Simulation summary

## In3Mg2Te5 in Immm
r2SCAN+rVV10, from the optical spectrum results
free-carrier plasma energy: 4.07 eV